Computed values

DFT-r2SCAN run on Ni7GaGe2 in I4/mmm finished: n(Ni 3d) per atom summed over filled states = 8.9, mean energy of the filled nickel 3d states measured from the Fermi level = -1.95 eV, n(Ga 4s) per atom summed over filled states = 1.3, mean energy of the filled gallium 4s states measured from the Fermi level = -7.61 eV, n(Ga 4p) per atom summed over filled states = 2.6, mean energy of the filled gallium 4p states measured from the Fermi level = -4.03 eV
DFT-r2SCAN run on tetragonal LaRhAg2 in I4/mmm, #139 finished: n(Ag 4d) per atom summed over filled states = 9.8, mean energy of the filled silver 4d states measured from the Fermi level = -4.81 eV
DFT-r2SCAN run on monoclinic Zr2CuGe2 in C2/m, #12 finished: n(Ge 4p) per atom summed over filled states = 3.1, mean energy of the filled germanium 4p states measured from the Fermi level = -3.47 eV
DFT-r2SCAN run on tetragonal Hf4Pd15In in P4/mmm, #123 finished: n(Hf 5d) per atom summed over filled states = 2.7, mean energy of the filled hafnium 5d states measured from the Fermi level = -3.44 eV, n(Pd 4d) per atom summed over filled states = 9.3, mean energy of the filled palladium 4d states measured from the Fermi level = -3.29 eV, n(In 5s) per atom summed over filled states = 1.2, mean energy of the filled indium 5s states measured from the Fermi level = -5.67 eV